Simulation summary

monoclinic ZrO₂ (space group P2₁/c), titanium incorporated on the zirconium sublattice, charge -1, spin 1/2, about C1 symmetry, nucleus: Zr with 7 O at 2.06 to 2.29 Å, 3.43 Å from the atom with the most spin; PBEsol on HSE06 geometries; net spin on the atom (in its Voronoi cell): 0.009 electrons